formula & system & theory & remark & log10(θ) at adsorption-desorption equilibrium for the intact molecule, 250 °C, reactions ignored \\
\hline
non-crystalline SiO2 with 4.1 surface OH groups per square nanometer & (cyclopentadienyl)tris(dimethylamido)hafnium adsorbed on a full inhibitor layer of 2,2,6,6-tetramethyl-3,5-heptanedione (enol) (bound by Hthd + OH* → C11H19O2* + H2O; 1.4 per nm²), surface cell area 1.45 nm², p = 10 Pa & transition-state theory on ωB97M-V//r²SCAN+rVV10 & not checked against measurements; one patch of a glass that a learned potential made; the reference layer relaxed to a lower form; the slab has a lower form; with estimated vibrations & -5.8 \\
clean (0001) surface of ruthenium & triethylaluminium adsorbed on a full inhibitor layer of (dimethylamino)trimethylsilane (bound by SiMe3(NMe2) → SiC5H14N* + ½ H2; 1.9 per nm²), less one molecule per cell,, surface cell area 1.57 nm², p = 10 Pa & transition-state theory on r²SCAN+rVV10 & not checked against measurements; with estimated vibrations & 0.0 \\